Simulation summary

crystal  method  remark  result
one F atom on free-standing pristine graphene  transition-state theory on RPBE-D3(0) on r²SCAN+rVV10 geometries  not checked against measurements; bonds of the sheet break open; the atom probably desorbs more easily than it passes; rough, by a factor of ten or more; no tunnelling  decadic logarithm of the rate coefficient in s⁻¹ for surmounting the through-sheet barrier from the landing site at 25 °C -142.2; decadic logarithm of the rate coefficient in s⁻¹ for surmounting the through-sheet barrier from the landing site at 400 °C -56.0
single Ar atom on free-standing monolayer 1H-WSe2 with two Se vacancies, one per face, as close together as possible  transition-state theory on rev-vdW-DF2 on r²SCAN+rVV10 geometries  not checked against measurements; bonds of the sheet break open; new bonds form within the sheet; rough, by a factor of ten or more; no tunnelling  log10 of the through-sheet barrier-crossing rate (s⁻¹ per pore, from the gas phase at 1 bar, 25 °C) -88.0; log10 of the through-sheet barrier-crossing rate (s⁻¹ per pore, from the gas phase at 1 bar, 400 °C) -35.6
one oxygen atom on suspended monolayer 1H-MoS2 with a single top-side sulfur vacancy  transition-state theory on RPBE-D3(0) on r²SCAN+rVV10 geometries  not checked against measurements; bonds of the sheet break open; the guest pulls one of the sheet's atoms from its place; assumes that the spin changes freely; rough, by a factor of ten or more; no tunnelling  decadic log of the permeation rate constant (s⁻¹) from the landing site, approach from above, 25 °C -90.8; decadic log of the permeation rate constant (s⁻¹) from the landing site, approach from above, 400 °C -33.0
one chlorine atom on suspended monolayer 1H-MoS2 with a single top-side sulfur vacancy  transition-state theory on RPBE-D3(0) on r²SCAN+rVV10 geometries  not checked against measurements; bonds of the sheet break open; new bonds form within the sheet; the guest pulls one of the sheet's atoms from its place; the atom probably desorbs more easily than it passes; rough, by a factor of ten or more; no tunnelling  decadic log of the permeation rate constant (s⁻¹) from the landing site, approach from above, 25 °C -97.0; decadic log of the permeation rate constant (s⁻¹) from the landing site, approach from above, 400 °C -36.0
F/1H-MoS2 (one F atom, pristine free-standing monolayer)  transition-state theory on r²SCAN+rVV10  not checked against measurements; bonds of the sheet break open; the atom probably desorbs more easily than it passes; rough, by a factor of ten or more; no tunnelling  decadic logarithm of the rate coefficient in s⁻¹ for surmounting the through-sheet barrier from the landing site at 25 °C -41.4; log10 of the prefactor for crossing the barrier through the sheet in s⁻¹, from where it lands, 25 °C 11.5; decadic logarithm of the rate coefficient in s⁻¹ for surmounting the through-sheet barrier from the landing site at 400 °C -11.8; log10 of the prefactor for crossing the barrier through the sheet in s⁻¹, from where it lands, 400 °C 11.6
one oxygen atom on suspended monolayer 1H-WSe2 with a single top-side selenium vacancy  transition-state theory on r²SCAN+rVV10  not checked against measurements; a lower site may be missing; the highest hop lies on one face, not in the crossing; rough, by a factor of ten or more; no tunnelling  decadic log of the permeation rate constant (s⁻¹) from the landing site, approach from above, 25 °C -96.3; log10 of the prefactor for crossing the barrier through the sheet in s⁻¹ (from where it lands from above, 25 °C) 14.0; decadic log of the permeation rate constant (s⁻¹) from the landing site, approach from above, 400 °C -34.9; log10 of the prefactor for crossing the barrier through the sheet in s⁻¹ (from where it lands from above, 400 °C) 13.9
one He atom on free-standing monolayer 1H-MoS2 with O in place of one S of the upper face  transition-state theory on r²SCAN+rVV10  not checked against measurements; rough, by a factor of ten or more; no tunnelling  log10 of the through-sheet barrier-crossing rate (s⁻¹ per pore, from the gas phase at 1 bar, 25 °C) -86.7; log10 of the pre-exponential term of the membrane-crossing rate in s⁻¹ per pore, from feed gas at 1 bar and 25 °C 5.6; log10 of the through-sheet barrier-crossing rate (s⁻¹ per pore, from the gas phase at 1 bar, 400 °C) -34.7; log10 of the pre-exponential term of the membrane-crossing rate in s⁻¹ per pore, from feed gas at 1 bar and 400 °C 6.2
one N atom on free-standing monolayer 1H-MoS2 with O in place of one S of the upper face  transition-state theory on RPBE-D3(0) on r²SCAN+rVV10 geometries  not checked against measurements; the atom probably desorbs more easily than it passes; rough, by a factor of ten or more; no tunnelling  decadic log of the permeation rate constant (s⁻¹) from the landing site, approach from above, 25 °C -19.6; decadic log of the permeation rate constant (s⁻¹) from the landing site, approach from above, 400 °C -1.9
one Br atom on free-standing monolayer h-BN with a six-atom pore (one ring) whose 6 edge atoms are each terminated by one H  transition-state theory on HSE06-D3(BJ) on r²SCAN+rVV10 geometries  not checked against measurements; the atom probably desorbs more easily than it passes; rough, by a factor of ten or more; no tunnelling  decadic logarithm of the rate coefficient in s⁻¹ for surmounting the through-sheet barrier from the landing site at 25 °C -15.1; decadic logarithm of the rate coefficient in s⁻¹ for surmounting the through-sheet barrier from the landing site at 400 °C -0.4
single silicon atom on a pristine suspended graphene membrane  transition-state theory on HSE06-D3(BJ) on r²SCAN+rVV10 geometries  not checked against measurements; bonds of the sheet break open; the atom probably desorbs more easily than it passes; assumes that the spin changes freely; rough, by a factor of ten or more; no tunnelling  decadic logarithm of the rate coefficient in s⁻¹ for surmounting the through-sheet barrier from the landing site at 25 °C -106.9; decadic logarithm of the rate coefficient in s⁻¹ for surmounting the through-sheet barrier from the landing site at 400 °C -40.9